[r2SCAN meta-GGA] Ru (P6₃/mmc), suspended (101̄0)-oriented film, 0.7 nm in thickness,, 6 atomic layers thick, both surfaces Ru-terminated and cut 0.78 Å above the subsurface layer, top surface covered by an ordered Cl overlayer of 8.7 atoms nm⁻² (remark: not checked against measurements; magnetic here, unlike the bulk, perhaps spuriously; the adsorbed atoms are so close that they probably repel and overlap): E_ads per Cl atom (vs. ½ Cl₂, negative = exothermic, ZPE excluded) = -1.69 eV
[HSE06 on r2SCAN geometries] amorphous InGaZnO4 of low density (4.75 g/cm³), O atom (bonded to 2 In and 1 Zn; 3.09 Å from the defect) at an O vacancy holding one H (charge -1; as H on metal; the missing O was bonded to 2 In and 1 Ga; nearest metals Ga at 1.9 Å, In at 2.0 Å, In at 3.1 Å, Zn at 3.1 Å and In at 3.8 Å) (remark: such values missed their lab check; a learned potential made the glass; it may ionize in a larger cell; metals trap two of the electrons, and in HSE06 such forms are almost never as stable as charge +1): C_Q(¹⁷O) = -4.62 MHz
[a collision-limit estimate on ωB97M-V//PBE0-D3(BJ) with Lindemann falloff] gas-phase reaction CF2CCHCCF → CFCCHCCF + F (remark: not checked against measurements): log10 of the upper-bound rate coefficient in s⁻¹ (300 °C, 100 Pa N₂ buffer gas) = -24.2
[HSE06 on r2SCAN geometries] In-Zn-O in the amorphous phase (In:Zn at. ratio 1:3), In atom (bonded to 6 O; 3.45 Å from the defect) at an O vacancy holding two H (charge 0; as two H on metals; the missing O was bonded to 1 In and 3 Zn; nearest metals Zn at 2.1 Å, Zn at 2.1 Å, Zn at 2.3 Å, In at 2.3 Å and Zn at 3.2 Å) (remark: such values missed their lab check, which had only other elements; a learned potential made the glass): ¹¹⁵In quadrupole coupling C_Q (eQV_zz/h) = -147 MHz
[B2GP-PLYP-D3(BJ)//ωB97X-D3(BJ)] the gas-phase dissociative electron attachment e⁻ + SnMe3F → SnMe3⁻ + F (remark: not checked against measurements): 0 K thermochemical limit for the reaction = 3.74 eV
[scalar-relativistic r2SCAN] isolated Al⁰–Sb⁰ atom pair, lowest electronic state found, relative to the separated-atom limit (remark: not checked against measurements): pair interaction energy at an interatomic distance of 0.2 Å = 11634.7 eV, pair interaction energy at an interatomic distance of 0.25 Å = 7174.2 eV, pair interaction energy at an interatomic distance of 0.3 Å = 4776.3 eV, pair interaction energy at an interatomic distance of 0.35 Å = 3327.0 eV, pair interaction energy at an interatomic distance of 0.45 Å = 1696.3 eV, pair interaction energy at an interatomic distance of 0.5 Å = 1254.2 eV
[optB88-vdW//rev-vdW-DF2] the reaction SiF3N(CH3)2* → N(CH3)2* + SiF3* on Si-terminated tetragonal MoSi2(112) (remark: not checked against measurements): ΔE_rxn (species adsorbed separately) = -0.61 eV
[r2SCAN+rVV10] Ag_6 on graphene, putative global minimum, unreacted with the surface (remark: this method missed its lab check): energy released per atom when isolated adatoms aggregate into the cluster (positive if exothermic) = 1.48 eV, E_form per atom (vs. bulk metal) = 1.42 eV, per-atom atomization energy of the supported cluster, to free atoms and the bare surface = 1.75 eV, energy cost of dividing into two surface-bound clusters with 4 and 2 atoms = 2.32 eV, energy cost of dividing into two surface-bound clusters with 3 and 3 atoms = 2.81 eV